orthorhombic cadmium selenate [Cmcm] / PBE0@PBE / calculated smallest direct gap: 4.526 eV
monoclinic CuInBr4 [P2/m] / HSE03 / calculated smallest direct gap: 1.510 eV
GaAlAs2 [P3m1] / HSEsol / calculated smallest direct gap: 1.646 eV
AlPS2Te2 [C2], +1.5% biaxial strain in the (001) plane / HSE06 / calculated smallest direct gap: 1.052 eV
rhombohedral barium metatitanate, +0.8% biaxial strain in the (0001) plane / GW (G0W0 from PBE) / calculated smallest direct gap: 4.747 eV; vs measured: unstrained BaTiO3 (tetragonal, P4mm): smallest direct gap = 3.13 eV (single crystal, 298 K, from k^2 extrapolation, optical absorption edge)
CuGaW2O8 [C2/c], -2% biaxial strain in the (100) plane / PBE0 / calculated smallest direct gap: 2.589 eV
orthorhombic lanthanum orthotantalate [Pmn2_1] / PBE0@PBE / calculated smallest direct gap: 6.564 eV
Bi2S3 [R-3m], +1% uniaxial strain along [11-20] / r²SCAN+D3(BJ) / calculated smallest direct gap: 0.786 eV; vs measured: Bi2S3 (Pnma): smallest direct gap = 1.7 eV (electrodeposited film)